r²SCAN run on Ba2AgF8 in Immm finished: rms displacement along one axis at 0 K (Ag) = 0.039 Å, rms displacement along one axis at 0 K (Ba) = 0.039 Å, rms displacement along one axis at 0 K (F) = 0.070 Å
r²SCAN run on LaCu₂O₄ in C2/c finished: rms displacement along one axis at 0 K (La) = 0.032 Å, rms displacement along one axis at 0 K (Cu) = 0.038 Å, rms displacement along one axis at 0 K (O) = 0.056 Å
r²SCAN+rVV10 run on ZnGa₂Te₂Se₂ in P1 finished: rms displacement along one axis at 0 K (Zn) = 0.049 Å, rms displacement along one axis at 0 K (Ga) = 0.045 Å, rms displacement along one axis at 0 K (Te) = 0.040 Å, rms displacement along one axis at 0 K (Se) = 0.044 Å
r²SCAN run on monoclinic fergusonite-type holmium orthoniobate finished: rms displacement along one axis at 0 K (Ho) = 0.030 Å, rms displacement along one axis at 0 K (Nb) = 0.032 Å, rms displacement along one axis at 0 K (O) = 0.055 Å
r²SCAN run on Nb₃S₄ in P6₃/m finished: rms displacement along one axis at 0 K (Nb) = 0.036 Å, rms displacement along one axis at 0 K (S) = 0.046 Å
r²SCAN run on Li₂RuF₆ in P4₂/mnm finished: rms displacement along one axis at 0 K (Li) = 0.089 Å, rms displacement along one axis at 0 K (Ru) = 0.034 Å, rms displacement along one axis at 0 K (F) = 0.063 Å
r²SCAN run on Rb₂Tl₂PdO₆ in C2/m finished: rms displacement along one axis at 0 K (Rb) = 0.050 Å, rms displacement along one axis at 0 K (Tl) = 0.032 Å, rms displacement along one axis at 0 K (Pd) = 0.031 Å, rms displacement along one axis at 0 K (O) = 0.057 Å
r²SCAN+rVV10 run on PtSnSe4 in P2/m finished: rms displacement along one axis at 0 K (Pt) = 0.029 Å, rms displacement along one axis at 0 K (Sn) = 0.038 Å, rms displacement along one axis at 0 K (Se) = 0.040 Å
r²SCAN run on praseodymium zirconate pyrochlore finished: rms displacement along one axis at 0 K (Pr) = 0.036 Å, rms displacement along one axis at 0 K (Zr) = 0.033 Å, rms displacement along one axis at 0 K (O) = 0.057 Å
r²SCAN run on Ag3AuS2 in I4132 finished: rms displacement along one axis at 0 K (Ag) = 0.052 Å, rms displacement along one axis at 0 K (Au) = 0.042 Å, rms displacement along one axis at 0 K (S) = 0.058 Å
r²SCAN run on ordered ZnGeAs₀.₅P₁.₅ in C2 finished: rms displacement along one axis at 0 K (Zn) = 0.046 Å, rms displacement along one axis at 0 K (Ge) = 0.040 Å, rms displacement along one axis at 0 K (As) = 0.040 Å, rms displacement along one axis at 0 K (P) = 0.047 Å
r²SCAN run on GeIrS in P2₁/c finished: rms displacement along one axis at 0 K (Ge) = 0.035 Å, rms displacement along one axis at 0 K (Ir) = 0.026 Å, rms displacement along one axis at 0 K (S) = 0.043 Å
r²SCAN run on CuInSiS4 in I-4 finished: rms displacement along one axis at 0 K (Cu) = 0.054 Å, rms displacement along one axis at 0 K (In) = 0.041 Å, rms displacement along one axis at 0 K (Si) = 0.049 Å, rms displacement along one axis at 0 K (S) = 0.053 Å
r²SCAN+rVV10 run on MnGeSe₃ in R-3 finished: rms displacement along one axis at 0 K (Mn) = 0.048 Å, rms displacement along one axis at 0 K (Ge) = 0.043 Å, rms displacement along one axis at 0 K (Se) = 0.046 Å
r²SCAN run on Ba₂Nb₁₅O₃₂ in R-3 finished: rms displacement along one axis at 0 K (Ba) = 0.045 Å, rms displacement along one axis at 0 K (Nb) = 0.034 Å, rms displacement along one axis at 0 K (O) = 0.056 Å
r²SCAN+rVV10 run on SnSe₃ in P2₁/m finished: rms displacement along one axis at 0 K (Sn) = 0.044 Å, rms displacement along one axis at 0 K (Se) = 0.051 Å